Calculated properties

r2SCAN ΔSCF on r2SCAN+rVV10 geometries predicts that a surface Al atom (bonded to 5 O; 1.4 Å below the adsorbate-free surface's top heavy atom) beside intact adsorbed BBr3 on hydroxylated α-Al2O3(0001) termination with 15.3 μ-OH/nm² (areal coverage of 0.73 per square nanometer) (remark: its lab check passed, but had no case like this; a bond of the surface opens) has an Al 2p3/2 binding energy shift relative to the substrate peak of 0.45 eV, an initial-state term of ΔEB(Al 2p3/2) relative to the substrate line of 0.29 eV and an Al 2p3/2 XPS shift due to final-state effects, measured from the substrate's own peak of 0.16 eV. HSE06 ΔSCF on r2SCAN+rVV10 geometries predicts that a surface Al atom (bonded to 3 N and F; 1.8 Å below the adsorbate-free surface's top heavy atom) beside reacted AlMe2Cl (split into C2H6Al (on Al and F) and Cl (on Al)) on AlN(0001) surface with three F atoms per four surface Al atoms (areal coverage of 1.00 per square nanometer) (remark: its lab check passed, but had no case like this; the slab has an unscreened polarization field; the slab's own field lowers the top's lines by roughly 0.55 eV against the substrate's; other products may be lower) has an Al 2p3/2 binding energy shift relative to the substrate peak of 0.94 eV.